DFT results

[DFT (LDA)] ordered AlAs0.5P0.5 (No. 26) (remark: doubtful: it includes the strain energy of another functional's geometry): energy of mixing from AlAs and AlP in the P63mc structure = 3.583 meV/atom
[DFT (r2SCAN)] ordered AlAs0.25P0.75 (No. 8) (remark: doubtful: it includes the strain energy of another functional's geometry): energy of mixing from AlAs and AlP in the P63mc structure = 5.604 meV/atom